First-principles data

We ran DFT-r2SCAN on LaCo in P63/mmc and found that its volume per atom is 23.4 A^3/atom.

When Ti5Au2Si2 in Cmce, orthorhombic is calculated with DFT-r2SCAN, the volume per atom is 16.4 A^3/atom.

We ran r2SCAN+rVV10 on KBaI2Br in Cmcm, orthorhombic and found that its volume per atom is 43.2 A^3/atom.

We ran r2SCAN+rVV10 on Al(SeO3)2·2H2O in P21/c, monoclinic and found that its volume per atom is 10.8 A^3/atom.

When Sr2ZnGa3Al4 in P-4m2, tetragonal is calculated with DFT-r2SCAN, the volume per atom is 20.9 A^3/atom.

When ZnTiAs2O6 in Pm, monoclinic is calculated with DFT-r2SCAN, the volume per atom is 13.6 A^3/atom.

We ran r2SCAN+U on RbGaVF6 in P312 and found that its volume per atom is 16.7 A^3/atom.

We ran DFT-r2SCAN on BaCoRuP2 in I-4m2, tetragonal and found that its volume per atom is 18.8 A^3/atom.

When Sc3NbCo8 in R3m is calculated with DFT-r2SCAN, the volume per atom is 13.4 A^3/atom.

When Pa2UO7 in R-3m is calculated with DFT-r2SCAN, the volume per atom is 13.6 A^3/atom.

When LiZn3F8 in Cm, monoclinic is calculated with DFT-r2SCAN, the volume per atom is 12.9 A^3/atom.

We ran r2SCAN+U on PbNiAtO6 in P312, trigonal and found that its volume per atom is 12.7 A^3/atom.